Simulation summary

Rb2AgYF6 (Fm-3m) / LDA / calculated band gap Eg 2.4 eV
InCrTe₄ (#10), -1.5% [010] uniaxial strain / M06-SX / magnetization M 0.0 μ_B/atom